1. orthorhombic HfNiSi₂(100) surface (Pmn2₁, No. 31), 5.7 Å thick film: DFT-PBEsol mean nearest-neighbour distance 2.427 Å, extent of the slab's atomic coordinates along the surface normal 4.139 Å, closest atom–atom distance 2.290 Å
2. trigonal Mo₂SSe₃ (P3m1, No. 156), neutral antisite S on the Se sublattice (site 1 of 3), periodic cell with 24 atoms: rev-vdW-DF2 average nearest-neighbor outward relaxation at the defect site -0.023 Å, maximum host-atom displacement 0.023 Å
3. α-cristobalite SiO₂(001) surface (P4₁2₁2, No. 92), 8.9 Å thick film: DFT (LDA) (remark: doubtful: it includes the strain energy of another functional's geometry) surface formation energy 2.17 J/m^2; vs experiment: SiO2 (amorphous): mean surface energy 0.26 J/m² (siloxane (Si-O-Si) surface)
4. hexagonal Hf₅Ga₃ (P6₃/mcm, No. 193), neutral Hf vacancy defect (8-fold site), 32-atom cell, Ga-rich growth conditions: MACE-MPA-0 (machine-learned potential) E_form 1.65 eV
5. orthorhombic Mg₄SSeTe₂ (Amm2, No. 38), N-on-S substitution, substitution level 1/4: PET-OMat-S+D3(BJ) (machine-learned potential) energy of substitution 2.41 eV
6. trigonal Cs₄PdPtC₄ (P-3m1, No. 164), Co-on-Pd substitution, substitution level 1/4: DFT-PBE (remark: doubtful) total spin moment per cell 1.001 μ_B
7. rhombohedral Al₂PAs (R3m, No. 160): DFT-PBE V/N 22.2 Å³ per atom
8. monoclinic Ni₃Ga₄ (C2/m, No. 12): MACE-MPA-0 (machine-learned potential) formation enthalpy -0.29 eV atom⁻¹
9. monoclinic Nb₃S₂O₂ (Pm, No. 6): DFT-PBE V/N 16.9 Å³ per atom
10. SnSi3 (R3m), P substituting for Si (next to 4 Si), 1 in 21: hybrid DFT (HSE06) largest atomic spin magnetic moment 0.060 μ_B
11. LaAg2 (Imma), (110) surface, 8.0 Å film: DFT-PBEsol density of states N(E) averaged over approximately E_F ± 0.2 eV 0.895 states/eV per atom
12. rhombohedral MgAg(10-10) surface (R-3m, No. 166), 6.0 Å thick film: DFT (LDA) mean nearest-neighbour distance 2.740 Å, extent of the slab's atomic coordinates along the surface normal 5.178 Å, closest atom–atom distance 2.709 Å
13. orthorhombic AlB₂P₃ (Cmc2₁, No. 36), Hg-on-Al substitution, substitution level 1/12: hybrid DFT (HSE06) computed largest E_g near the Fermi energy 1.337 eV, computed HOMO-LUMO energy gap ΔE_HL 0.000 eV, largest atomic spin magnetic moment 0.075 μ_B
14. Ru2ZnGe (P4/mmm), (110) surface, 8.4 Å film: DFT-PBEsol surface formation energy 1.89 J/m^2
15. hexagonal NaBeAs(11-20) surface (P6₃/mmc, No. 194), 5.7 Å thick film: DFT-PBEsol E_vac − E_VBM 4.52 eV
16. hexagonal GeO₂ (P6₃/mmc, No. 194): DFT-PBEsol ρ_calc 2.779 g/cm3; vs experiment: GeO2 (amorphous, glass): density 3.65 g/cm³
17. α-WO₃ (P4/nmm, No. 129), neutral H interstitial defect, periodic cell with 32 atoms: DFT-PBE total spin moment per cell 1 μ_B
18. BiSbSe2Te (R3m), sheet, 3 layers: r2SCAN+D3(BJ) (remark: doubtful) E_vac − E_VBM 5.39 eV
19. monoclinic HfSSe (P2/m, No. 10): PBE0@PBE computed minimum vertical band gap 2.166 eV
20. theta-Al₂O₃(001) surface (C2/m, No. 12), 16.5 Å thick film: DFT-PBE mean nearest-neighbour distance 1.785 Å, extent of the slab's atomic coordinates along the surface normal 15.42 Å, closest atom–atom distance 1.716 Å
21. Ge3Si (P63mc), (10-10) surface, 13.9 Å film, hydrogen-capped: HSE06@PBE E_vac − E_VBM 4.70 eV
22. monoclinic Sn₄S₅Se₃ (Pm, No. 6), neutral Se vacancy defect (site 1 of 3), periodic cell with 24 atoms: PBE+D3(BJ) computed HOMO-LUMO energy gap ΔE_HL 0.154 eV
23. orthorhombic TiNiSi₂(100) surface (Pmn2₁, No. 31), 5.7 Å thick film: SevenNet-l3i5 (machine-learned potential) surface formation energy 1.30 J/m^2
24. monoclinic PdPtCo₂O₄ (P2/m, No. 10): DFT-PBEsol density of states N(E) averaged over approximately E_F ± 0.4 eV 0.310 states/eV per atom